Computed values

## parallel GaS bilayer along the AbbA BccB → AbbA CaaC sliding path, out-of-plane pressure of 2 GPa, stacking labeled bottom to top, anions in uppercase
r²SCAN+rVV10 results
remark: not checked against measurements
C12 (2D, monolayer): 22.9 N/m